Calculated properties

DFT-PBE predicts that N₂NbTa (Ama2) (+1.6% biaxial strain in the (100) plane, other dimensions held) has a computed bandgap energy of 0.00 eV. vdW-DF-cx predicts that Ag3Cu5O4 (Cm) (-1.5% biaxial strain in the (001) plane) has a computed bandgap energy of 0.28 eV.